Computed values

Task: estimate the PET-MAD-S 1.6 (machine-learned potential) result for the (11-20) surface plane of Sr2N in R-3m (7.6 Å film).
Answer: surface formation energy 0.56 J m⁻²

Task: estimate the LDA result for the (010) surface plane of Pd2Pt4Ge3 in Amm2 (5.8 Å film).
Answer: surface formation energy 1.77 J m⁻²

Q: What does r2SCAN give for the (10-11) surface plane of Al in R-3m (17.5 Å film)?
A: The surface formation energy is 0.76 J m⁻².
As measured, Al (fcc, Fm-3m) has a mean surface energy of 1.169 J/m² (polycrystal, ultrasonic measurement).

Task: estimate the r2SCAN result for the (001) surface plane of LaB12 in Fm-3m (3.8 Å film) (remark: doubtful: it includes the strain energy of another functional's geometry).
Answer: surface formation energy 3.25 J m⁻²

Task: estimate the PET-MAD-S 1.6 (machine-learned potential) result for the (010) surface plane of InGaAl2P4 in Cm (7.9 Å film).
Answer: surface formation energy 0.86 J m⁻²

Q: What does PBEsol give for the (001) surface plane of α-Fe (7.0 Å film)?
A: The surface formation energy is 2.99 J m⁻².
In the lab, Fe (Im-3m) shows a mean surface energy of 2.1 J/m² (generally measured just below the melting point).

Task: estimate the PET-OMat-S (machine-learned potential) result for the (010) surface plane of TiTa in Cmmm (11.5 Å film).
Answer: surface formation energy 1.81 J m⁻²

Task: estimate the LDA result for the (0001) surface of β-Si3N4 in P63/m (4.4 Å film) (remark: doubtful: it includes the strain energy of another functional's geometry).
Answer: surface formation energy 3.38 J m⁻²
When Si3N4 (phase not stated) is measured, the mean surface energy is 1.8 J/m² (clean powder surface).

Task: estimate the LDA result for the (001) surface plane of Zr2TiN3 in Immm (18.9 Å film) (remark: doubtful: it includes the strain energy of another functional's geometry).
Answer: surface formation energy 3.11 J m⁻²

Q: What does PBEsol give for the (010) surface of CoNiSi2 in Pmn21 (5.2 Å film)?
A: The surface formation energy is 2.84 J m⁻².

Task: estimate the revPBE result for the (100) surface plane of HfTa2O6 in I4/mmm (7.1 Å film) (remark: doubtful: it includes the strain energy of another functional's geometry).
Answer: surface formation energy 0.63 J m⁻²

Q: What does PBE give for the (110) surface plane of ScAg2 in I4/mmm (10.1 Å film)?
A: The surface formation energy is 1.07 J m⁻².

Task: estimate the PET-OMat-S (machine-learned potential) result for the (001) surface plane of Pd in Fm-3m (5.9 Å film).
Answer: surface formation energy 1.49 J m⁻²
As measured, Pd (fcc, Fm-3m) has a mean surface energy of 2.1 J/m².

Q: What does PBEsol give for the (11-20) surface of CSi3 in P3m1 (8.4 Å film)?
A: The surface formation energy is 0.73 J m⁻².

Q: What does LDA give for the (100) surface plane of tetragonal MoSi2 (8.0 Å film) (remark: doubtful: it includes the strain energy of another functional's geometry)?
A: The surface formation energy is 3.07 J m⁻².

Task: estimate the PBEsol result for the (101) surface plane of rutile GeO2 in P42/mnm (4.8 Å film).
Answer: surface formation energy 1.02 J m⁻²